DFT results

PBEsol on r²SCAN+rVV10 geometries gives an isolated slab with 12 metal-atom layers built from bulk ferroelectric Pca21 ZrO2 in the (101) orientation ([001] polar axis, 1×2 in-plane supercell, 1 extra O²⁻ on the positive surface and 1 missing from the negative surface per 74 Å²) (remark: not checked against measurements; rough, as the bare film leaves this phase) a surface charge-pair formation energy E_f with respect to the clean film (per pair, negative when favoured) of 0.680 eV.